Computed values

* HgZnSe2 (space group Pmn21): r²SCAN + spin-orbit coupling split-off energy Δso 0.29 eV, spin-orbit-induced spin splitting in the valence band 0.00 meV, linear spin-splitting coefficient for holes 0.36 eV Å, conduction-band spin splitting Δc 0.00 meV, coefficient α of the linear-in-k spin splitting in the conduction band 0.32 eV Å
* PbFCl-type LaSeF: r²SCAN + spin-orbit coupling split-off energy Δso 0.44 eV, spin-orbit-induced spin splitting in the valence band 0.00 meV, linear spin-splitting coefficient for holes 0.00 eV Å, conduction-band spin splitting Δc 0.00 meV, coefficient α of the linear-in-k spin splitting in the conduction band 0.00 eV Å
* half-Heusler TiNiSn (space group F-43m): r²SCAN + spin-orbit coupling split-off energy Δso 0.027 eV, spin-orbit-induced spin splitting in the valence band 0.00 meV, conduction-band spin splitting Δc 4 meV, coefficient α of the linear-in-k spin splitting in the conduction band 0.17 eV Å
* CdZnSe2 (space group I-42d): r²SCAN + spin-orbit coupling split-off energy Δso 0.36 eV, spin-orbit-induced spin splitting in the valence band 0.00 meV, linear spin-splitting coefficient for holes 0.07 eV Å, conduction-band spin splitting Δc 0.00 meV
* Li2BeBr4 (space group I-42m): r²SCAN + spin-orbit coupling split-off energy Δso 0.52 eV, spin-orbit-induced spin splitting in the valence band 0.00 meV, conduction-band spin splitting Δc 0.00 meV
* LiScHfS4 (space group Imma): r²SCAN + spin-orbit coupling split-off energy Δso 0.12 eV, spin-orbit-induced spin splitting in the valence band 0.00 meV, linear spin-splitting coefficient for holes 0.00 eV Å, conduction-band spin splitting Δc 0.00 meV, coefficient α of the linear-in-k spin splitting in the conduction band 0.00 eV Å
* Au3NbSe4 (space group P-43m): r²SCAN + spin-orbit coupling split-off energy Δso 0.052 eV, spin-orbit-induced spin splitting in the valence band 0.00 meV, conduction-band spin splitting Δc 0.00 meV
* ZrOS (space group P213): r²SCAN + spin-orbit coupling split-off energy Δso 0.11 eV, spin-orbit-induced spin splitting in the valence band 0.00 meV, conduction-band spin splitting Δc 23 meV
* CaAl2Si2-type BaMg2As2 (space group P-3m1): r²SCAN + spin-orbit coupling split-off energy Δso 0.29 eV, spin-orbit-induced spin splitting in the valence band 0.00 meV, linear spin-splitting coefficient for holes 0.00 eV Å, conduction-band spin splitting Δc 0.00 meV, coefficient α of the linear-in-k spin splitting in the conduction band 0.00 eV Å
* HfNiGe (space group F-43m): r²SCAN + spin-orbit coupling split-off energy Δso 0.096 eV, spin-orbit-induced spin splitting in the valence band 0.00 meV, conduction-band spin splitting Δc 0.00 meV, coefficient α of the linear-in-k spin splitting in the conduction band 0.07 eV Å
* Ba2BrF3 (space group P-3m1): r²SCAN + spin-orbit coupling split-off energy Δso 0.45 eV, spin-orbit-induced spin splitting in the valence band 0.00 meV, linear spin-splitting coefficient for holes 0.00 eV Å, conduction-band spin splitting Δc 0.00 meV, coefficient α of the linear-in-k spin splitting in the conduction band 0.00 eV Å
* YMgScS4 (space group Imma): r²SCAN + spin-orbit coupling split-off energy Δso 0.094 eV, spin-orbit-induced spin splitting in the valence band 0.00 meV, linear spin-splitting coefficient for holes 0.00 eV Å, conduction-band spin splitting Δc 0.00 meV, coefficient α of the linear-in-k spin splitting in the conduction band 0.00 eV Å
* chalcopyrite CuGaTe2: r²SCAN + spin-orbit coupling split-off energy Δso 0.56 eV, spin-orbit-induced spin splitting in the valence band 1 meV, linear spin-splitting coefficient for holes 0.10 eV Å, conduction-band spin splitting Δc 0.00 meV
* BaSiF6 (space group Fm-3m): r²SCAN + spin-orbit coupling split-off energy Δso 0.033 eV, spin-orbit-induced spin splitting in the valence band 0.00 meV, linear spin-splitting coefficient for holes 0.00 eV Å, conduction-band spin splitting Δc 0.00 meV, coefficient α of the linear-in-k spin splitting in the conduction band 0.00 eV Å
* In3AlP4 (space group P-43m): r²SCAN + spin-orbit coupling split-off energy Δso 0.095 eV, spin-orbit-induced spin splitting in the valence band 0.00 meV, conduction-band spin splitting Δc 0.00 meV
* Cu2Ga2Te3Se (space group C2): r²SCAN + spin-orbit coupling split-off energy Δso 0.45 eV, spin-orbit-induced spin splitting in the valence band 5 meV, linear spin-splitting coefficient for holes 0.43 eV Å, conduction-band spin splitting Δc 10 meV, coefficient α of the linear-in-k spin splitting in the conduction band 0.66 eV Å
* MgHgSe2 (space group P-4m2): r²SCAN + spin-orbit coupling split-off energy Δso 0.32 eV, spin-orbit-induced spin splitting in the valence band 5 meV, linear spin-splitting coefficient for holes 0.32 eV Å, conduction-band spin splitting Δc 0.00 meV, coefficient α of the linear-in-k spin splitting in the conduction band 0.11 eV Å
* Al2BiP (space group I-42d): r²SCAN + spin-orbit coupling split-off energy Δso 1.17 eV, spin-orbit-induced spin splitting in the valence band 5 meV, linear spin-splitting coefficient for holes 0.21 eV Å, conduction-band spin splitting Δc 0.00 meV
* Sr4Sb6O19 (space group I23): r²SCAN + spin-orbit coupling split-off energy Δso 0.008 eV, spin-orbit-induced spin splitting in the valence band 0.00 meV, conduction-band spin splitting Δc 0.00 meV
* LiTlSe2 (space group I-42d): r²SCAN + spin-orbit coupling split-off energy Δso 0.38 eV, spin-orbit-induced spin splitting in the valence band 0.00 meV, linear spin-splitting coefficient for holes 0.06 eV Å, conduction-band spin splitting Δc 0.00 meV, coefficient α of the linear-in-k spin splitting in the conduction band 0.10 eV Å
* Li3LaP2 (space group P-3m1): r²SCAN + spin-orbit coupling split-off energy Δso 0.068 eV, spin-orbit-induced spin splitting in the valence band 0.00 meV, linear spin-splitting coefficient for holes 0.00 eV Å, conduction-band spin splitting Δc 0.00 meV, coefficient α of the linear-in-k spin splitting in the conduction band 0.00 eV Å
* Na2CeSc2Se6 (space group C2/m): r²SCAN + spin-orbit coupling split-off energy Δso 0.29 eV, spin-orbit-induced spin splitting in the valence band 0.00 meV, linear spin-splitting coefficient for holes 0.00 eV Å, conduction-band spin splitting Δc 0.00 meV, coefficient α of the linear-in-k spin splitting in the conduction band 0.00 eV Å
* SrCaS2 (space group P4/nmm): r²SCAN + spin-orbit coupling split-off energy Δso 0.098 eV, spin-orbit-induced spin splitting in the valence band 0.00 meV, linear spin-splitting coefficient for holes 0.00 eV Å, conduction-band spin splitting Δc 0.00 meV, coefficient α of the linear-in-k spin splitting in the conduction band 0.00 eV Å
* γ-CuBr (space group F-43m): r²SCAN + spin-orbit coupling split-off energy Δso 0.058 eV, spin-orbit-induced spin splitting in the valence band 13 meV, conduction-band spin splitting Δc 0.00 meV